Tl2NbBr2Cl4 in C2/m was studied in r2SCAN+rVV10, where its hole effective mass along b equals 2.6 m_0 and its effective mass of holes in the a direction equals 2.8 m_0.

orthorhombic BaIrAl in Pnma, orthorhombic was studied in r²SCAN, where its mean Bader charge on barium atoms equals 1.18 e, its mean Bader charge on iridium atoms equals -2.75 e and its mean Bader charge on aluminum atoms equals 1.56 e.

Within r²SCAN, rhombohedral YbAl₂As₂O₇ in R32, rhombohedral is found to have an E_f of -2.47 eV per atom.

Within r²SCAN, orthorhombic TiV₁₂Al₃ in Pmmm, orthorhombic is found to have an atomic volume of 14.0 A^3/atom.

monoclinic CsTlVCl₆ in C2, monoclinic was studied in r2SCAN+U+rVV10, where its density of states effective mass for electrons equals 9.5 m_0, its effective density of states for electrons at T = 300 K equals 7.4e+20 cm⁻³, its energy separation to the next conduction band of the same spin equals 0.03 eV, its energy separation to the opposite-spin conduction band minimum equals 0.90 eV, its m_h equals 1.6 m_0 and its m_h* (DOS) equals 3.1 m_0.

tetragonal VCuZn₂ in P4/mmm, tetragonal was studied in r²SCAN, where its colour parameter L* equals 80, its a* coordinate in CIELAB color space equals -3, its b* equals -1 and its chroma in the CIE L*a*b* colour space equals 3.

monoclinic Rb₂Pt(H₂O₂)(CN)₄ in C2/c, monoclinic was studied in r²SCAN, where its rubidium electric field gradient (V_zz) equals 3.16 ×10²¹ V/m², its quadrupole asymmetry parameter for rubidium equals 0.25, its magnitude of e²qQ/h at the Rb site equals 10.2 MHz, its frequency of the uppermost Rb NQR line equals 5.16 MHz, its oxygen electric field gradient (V_zz) equals 28.0 ×10²¹ V/m² and its quadrupole asymmetry parameter for oxygen equals 0.75.

orthorhombic TiNiSi was studied in r²SCAN, where its Ti 3d partial density of states at the Fermi level per eV per Ti atom equals 0.22, its Ni 3d partial density of states at the Fermi level per eV per Ni atom equals 0.089 and its Si 3p partial density of states at the Fermi level per eV per Si atom equals 0.029.